Simulation summary

optPBE-vdW gives Bi2Sc6SbSe3 [C2/m] an atomic volume of 23.7 Å3/atom. r2SCAN meta-GGA gives a neutral Ti vacancy in TiAg2K2Se4 [C222] (36-atom simulation cell) (remark: doubtful: the moment doesn't fit the electron count, so bands are partly filled on this k-mesh) a net μ_spin per cell of 3.561 Bohr magnetons and a largest single-site spin moment (m_max) of 0.460 Bohr magnetons. DFT (PBEsol) predicts that Ir on the Pt site in NiPtSr6 [P-31c] (site fraction 1/4) has an electronic density of states near the Fermi level (within about 0.4 eV) of 0.629 states/eV per atom. TM gives TaAg5Pt3 [Imm2] an atomic volume of 16.2 Å3/atom. r2SCAN meta-GGA gives Y4RuCu2Zn [R-3m] an atomic volume of 20.9 Å3/atom. DFT (PBEsol) predicts that Nb2FeRh9 [P4/mmm] has a length of lattice vector a of 3.819 Å and a lattice constant c of 11.42 Å. DFT (PBEsol) predicts that a (100) slab of TiWO4 [P21212] (film thickness 9.3 Å) has a CBM depth below vacuum of 5.09 eV. HSEsol predicts that Ga2Ag7Au2 [C2/m] has an electronic density of states near the Fermi level (within about 0.4 eV) of 0.234 states/eV per atom. r2SCAN meta-GGA predicts that Bi2I5Br [P1] has a directionally averaged hole effective mass (harmonic mean) of 1.058 m₀. r2SCAN+SOC predicts that a neutral Sr vacancy (12-fold site) in Pd4Sr3Sb4 [Immm] (33 atoms per supercell, pure elements as reference) (remark: doubtful: it includes the strain energy of another functional's geometry) has a formation energy of 3.86 eV. DD-r2SCANH gives Na on the Bi site in tellurobismuthite (bismuth telluride) (site fraction 1/14) a calculated maximum gap around the Fermi energy of 0.892 eV. In experiments on undoped Bi2Te3 (R-3m), the band gap is 0.15 eV (0 K). HSE06 hybrid DFT gives a (001) slab of Bi2HgSn2 [P-1] (film thickness 23.0 Å) (remark: doubtful: it includes the strain energy of another functional's geometry) a surface formation energy of 0.41 J m⁻². PBEsol+DMFT predicts that a (101) slab of Cu2Ba3O6 [I4/mmm] (film thickness 3.8 Å) has a largest lasting magnetic moment of any d shell in the paramagnetic regime of 0.433 Bohr magnetons, a largest instantaneous d-shell magnetic moment of 0.946 Bohr magnetons and a QP mass enhancement of 1.799. BLYP gives In8YLa2Ca [R3m] (remark: doubtful: it includes the strain energy of another functional's geometry) a CaY3In8–CaLa3In8 mixing energy (R3m endmembers as reference) of 6.603 meV per atom. DFT (PBEsol) predicts that a neutral Sn vacancy in a sheet of SnMnS4 (36 atoms per supercell, pure elements as reference) has a formation energy of 2.43 eV. MACE-MPA-0 (machine-learned potential) gives P on the Ge site (next to 2 Ge and 2 Sn) in SnGe [P-4m2] (site fraction 1/16) an energy of substitution of 0.10 eV. r2SCAN meta-GGA predicts that a neutral Ba vacancy (3-fold site) in HgBa2AsSb [P-1] (30-atom simulation cell) has an average outward displacement of the defect's nearest neighbors of 0.027 Å and a displacement d_max of the most displaced host atom of 0.193 Å. r2SCAN+rVV10 predicts that S on the F site in MnSrF6 [R-3m] (site fraction 1/24) (remark: doubtful: the run may have ended in a false, metastable or unconverged electronic or spin state) has a net μ_spin per cell of 13 Bohr magnetons. HSE06 hybrid DFT gives Pb substituting for Ge (site 3 of 3) in BaGe2 [Pnma] (1 in 32) a length of lattice vector a of 9.220 Å, a unit-cell parameter b of 6.864 Å, a lattice constant c of 11.71 Å, a ⟨dNN⟩ (dopant site, 3-fold coordination) of 2.789 Å and a per-atom volume change ΔV/V0 of 1.008 %. r2SCAN meta-GGA predicts that S on the P site (site 3 of 4) in Ga2In5P4As3 [Cm] (site fraction 1/12) (remark: doubtful) has an energy of substitution of 0.08 eV. DFT (PBEsol) gives an Ir substitutional in hcp cobalt [P63/mmc] (site fraction 1/36) an electronic density of states near the Fermi level (within about 0.4 eV) of 1.038 states/eV per atom, a DOS spin polarization near EF of -37.62 %, a net μ_spin per cell of 56.09 Bohr magnetons and a largest single-site spin moment (m_max) of 1.696 Bohr magnetons. r2SCAN+rVV10 gives Ge on the P site (site 3 of 4) in Al3In4P4As3 [Cm] (site fraction 1/12) (remark: doubtful) a net μ_spin per cell of 0.182 Bohr magnetons and a largest single-site spin moment (m_max) of 0.019 Bohr magnetons. r2SCAN meta-GGA gives W on the Ti site in TaTi4N4 [I4/m] (site fraction 1/16) an electronic density of states near the Fermi level (within about 0.4 eV) of 0.381 states/eV per atom. r2SCAN meta-GGA gives GaAuS2 [R-3m] a directionally averaged hole effective mass (harmonic mean) of 0.551 m₀.